Calculated properties

pre-reaction complex of the gas-phase protolysis NbF$_{5}$ + (CH$_{3}$)$_{3}$CNH$_{2}$ → Nb((CH$_{3}$)$_{3}$CNH)F$_{4}$ + HF, singlet state; ωB97M-V//ωB97X-D3(BJ) (remark: not checked against measurements); enthalpy relative to the separated reactants at 298 K -131.5 kJ mol⁻¹
reactant complex of the gas-phase reaction CH3CH2OH + Si(OH)3(Si(OH)3) → SiH(OH)3 + Si(OH)3(OCH2CH3), singlet; second reactant: a molecular model of an oxygen vacancy, which is an Si-Si bond; surface modeled: silica; r²SCAN-D4//ωB97X-D3(BJ) (remark: not checked against measurements); enthalpy relative to the separated reactants at 298 K -48.4 kJ mol⁻¹
intermediate in the gas-phase ligand-exchange reaction Rh(CH$_{2}$CHCH$_{2}$)$_{3}$ + AlI$_{3}$ → Rh(CH$_{2}$CHCH$_{2}$)$_{2}$I + Al(CH$_{2}$CHCH$_{2}$)I$_{2}$, S = 0, new bonds formed and old bonds not yet broken; ωB97M-V//ωB97X-D3(BJ) (remark: not checked against measurements); enthalpy relative to the separated reactants at 298 K -105.3 kJ mol⁻¹
pre-reaction complex of the gas-phase protolysis BCl$_{3}$ + CH$_{3}$OH → BCl$_{2}$OCH$_{3}$ + HCl, singlet state; PBE0-D3(BJ)//ωB97X-D3(BJ) (remark: not checked against measurements); enthalpy relative to the separated reactants at 298 K -49.3 kJ mol⁻¹
exit-channel complex of the gas-phase MoCl$_{5}$ + BH$_{3}$ → MoHCl$_{4}$ + BH$_{2}$Cl ligand exchange, doublet spin state; ωB97M-V//ωB97X-D3(BJ) (ωB97X-V for some structures) (remark: not checked against measurements); enthalpy relative to the separated reactants at 298 K -97.2 kJ mol⁻¹
exit-channel complex of the gas-phase NbBr$_{5}$ + Al(CH$_{3}$)$_{2}$Cl → NbBr$_{4}$Cl + Al(CH$_{3}$)$_{2}$Br ligand exchange, singlet state; PBE0-D3(BJ)//ωB97X-D3(BJ) (remark: not checked against measurements); enthalpy relative to the separated reactants at 298 K -87.4 kJ mol⁻¹
reactant complex for the gas-phase reaction of MoOF$_{4}$ with Si(NH$_{2}$)$_{4}$ to form Mo(OSi(NH$_{2}$)$_{3}$)(NH$_{2}$)F$_{4}$, singlet; second reactant: a molecular model of an amino group; surface modeled: silicon nitride; PW6B95-D3(BJ)//ωB97X-D3(BJ) (remark: not checked against measurements); enthalpy relative to the separated reactants at 298 K -69.1 kJ mol⁻¹
intermediate in the gas-phase ligand-exchange reaction MoOCl$_{4}$ + AlH(CH$_{3}$)$_{2}$ → MoH(O)Cl$_{3}$ + Al(CH$_{3}$)$_{2}$Cl, S = 0, new bonds formed and old bonds not yet broken; PBE0-D3(BJ)//ωB97X-D3(BJ) (ωB97X-V for some structures) (remark: not checked against measurements); enthalpy relative to the separated reactants at 298 K -112.0 kJ mol⁻¹
oxidative-addition intermediate in the homogeneous gas reaction between RhCl(CO) and SiH$_{4}$ that produces RhH(SiH$_{3}$)Cl(CO), triplet, with both the old and the new bonds, off the path; PBE0-D3(BJ)//ωB97X-D3(BJ) (remark: not checked against measurements); enthalpy relative to the separated reactants at 298 K -58.5 kJ mol⁻¹
product-side complex on the gas-phase ligand-exchange pathway from NbI5 + AlCl3 to NbClI4 + AlCl2I, spin singlet; PBE0-D3(BJ)//ωB97X-D3(BJ) (remark: not checked against measurements); enthalpy relative to the separated reactants at 298 K -95.5 kJ mol⁻¹
an intermediate of the gas-phase ligand exchange TaCl5 + Al(N(CH3)2)3 → Ta(N(CH3)2)Cl4 + Al(N(CH3)2)2Cl, singlet, with both the old and the new bonds; ωB97M-V//ωB97X-D3(BJ) (remark: not checked against measurements); enthalpy relative to the separated reactants at 298 K -154.5 kJ mol⁻¹
initial complex of MoOF4 with AlCl3 on the gas-phase ligand-exchange pathway to MoOClF3 + AlCl2F, spin singlet; ωB97M-V//ωB97X-D3(BJ) (remark: not checked against measurements); enthalpy relative to the separated reactants at 298 K -58.3 kJ mol⁻¹
the reactant complex of the gas-phase protolysis SiHCl3 + HN(CH3)2 → SiCl3N(CH3)2 + H2, singlet; ωB97M-V//ωB97X-D3(BJ) (remark: not checked against measurements); enthalpy relative to the separated reactants at 298 K -30.3 kJ mol⁻¹
product complex of the gas-phase reaction WF6 + Si(OH)2(OSiH3)2 → W(OSi(OH)(OSiH3)2)F5 + HF, singlet; second reactant: a molecular model of a geminal silanol; surface modeled: silica; r²SCAN-D4//ωB97X-D3(BJ) (remark: not checked against measurements); enthalpy relative to the separated reactants at 298 K -42.5 kJ mol⁻¹
reactant complex of the gas-phase addition Ta((CH3)3CN)(N(CH3)2)3 + NH3 → Ta((CH3)3CNH)(N(CH3)2)3(NH2), singlet state; PW6B95-D3(BJ)//ωB97X-D3(BJ) (remark: not checked against measurements); enthalpy relative to the separated reactants at 298 K -24.0 kJ mol⁻¹
reactant complex of the gas-phase ligand exchange Rh(C2H4)2Cp + AlH3 → RhH(C2H4)2 + AlH2Cp, singlet state; r²SCAN-D4//ωB97X-D3(BJ) (remark: not checked against measurements); enthalpy relative to the separated reactants at 298 K -67.3 kJ mol⁻¹